Simulation summary

Crystal	Case	Functional	Remark	Result
clean (110) surface of tungsten	(cyclopentadienyl)tris(dimethylamido)hafnium adsorbed on a full inhibitor layer of ethanethiol (bound by EtSH → C2H5S* + ½ H2; 6.1 per nm²), 1.48 nm² periodic slab model	r²SCAN+rVV10	-	min. d(H···H) between adsorbate and inhibitor 2.18 Å; h(Hf) of the precursor above the uppermost heavy atom of the unperturbed layer 4.0 Å
clean (0001) surface of cobalt	dicarbonyl(cyclopentadienyl)cobalt adsorbed on a full inhibitor layer of butanethiol (bound by BuSH → C4H9S* + ½ H2; 6.1 per nm²), 1.47 nm² periodic slab model	r²SCAN+rVV10	-	min. d(H···H) between adsorbate and inhibitor 2.35 Å; h(Co) of the precursor above the uppermost heavy atom of the unperturbed layer 3.4 Å; net molecular charge in the adsorbed state (Bader partitioning) 0.00 e
bare Cu(100)	bis(ethylcyclopentadienyl)ruthenium adsorbed on a full inhibitor layer of butanethiol (bound by BuSH → C4H9S* + ½ H2; 5.9 per nm²), less one molecule per cell,, 1.01 nm² cell	r²SCAN+rVV10	crowded by its periodic images; the reference layer relaxed to a lower form	min. d(H···H) between adsorbate and inhibitor 2.15 Å; h(Ru) of the precursor above the uppermost heavy atom of the unperturbed layer 3.0 Å; net molecular charge in the adsorbed state (Bader partitioning) 0.01 e
clean (0001) surface of ruthenium	tetrakis(dimethylamido)hafnium adsorbed on a full inhibitor layer of 1,2-ethanedithiol (bound by ethanedithiol → C2H5S2* + ½ H2; 3.2 per nm²), less one molecule per cell,, 1.57 nm² periodic slab model	r²SCAN+rVV10	-	min. d(H···H) between adsorbate and inhibitor 2.04 Å; h(Hf) of the precursor above the uppermost heavy atom of the unperturbed layer 2.5 Å; net molecular charge in the adsorbed state (Bader partitioning) -0.05 e
unpassivated (111)-oriented CoSi2 with a terminal Si-Co-Si trilayer	tricarbonyl(trimethylenemethane)ruthenium adsorbed on a full inhibitor layer of (dimethylamino)trimethylsilane (bound by SiMe3(NMe2) → SiC5H14N* + H*; 2.7 per nm²), 1.10 nm² periodic slab model	r²SCAN+rVV10	-	min. d(H···H) between adsorbate and inhibitor 2.24 Å; h(Ru) of the precursor above the uppermost heavy atom of the unperturbed layer 2.3 Å; net molecular charge in the adsorbed state (Bader partitioning) -0.01 e
TiN (100), bare	bis(ethylcyclopentadienyl)ruthenium adsorbed on a full inhibitor layer of p-toluidine (bound by toluidine → C7H8N* + ½ H2; 5.6 per nm²), 1.78 nm² periodic slab model	r²SCAN+rVV10	-	min. d(H···H) between adsorbate and inhibitor 2.12 Å; h(Ru) of the precursor above the uppermost heavy atom of the unperturbed layer 4.0 Å; net molecular charge in the adsorbed state (Bader partitioning) 0.00 e
a-HfO2 with a surface OH coverage of 6.7 per nm²	tris(methylcyclopentadienyl)yttrium adsorbed on a full inhibitor layer of (dimethylamino)trimethylsilane (bound by SiMe3(NMe2) + H* → SiC3H9* + C2H7N; 2.5 per nm²), 1.19 nm² periodic slab model	r²SCAN+rVV10	one patch of a glass that a learned potential made	min. d(H···H) between adsorbate and inhibitor 2.10 Å; h(Y) of the precursor above the uppermost heavy atom of the unperturbed layer 1.5 Å; net molecular charge in the adsorbed state (Bader partitioning) 0.00 e
a-Al2O3 with a surface OH coverage of 7.2 per nm²	tetrakis(dimethylamido)molybdenum adsorbed on a full inhibitor layer of acetic acid (bound by AcOH + OH* → C2H3O2* + H2O; 5.4 per nm²), less one molecule per cell,, 1.11 nm² periodic slab model	r²SCAN+rVV10	a state may have taken a lower form of the layer; one patch of a glass that a learned potential made; the reference layer relaxed to a lower form; the slab has a lower form	min. d(H···H) between adsorbate and inhibitor 2.04 Å; h(Mo) of the precursor above the uppermost heavy atom of the unperturbed layer 1.2 Å; net molecular charge in the adsorbed state (Bader partitioning) 0.03 e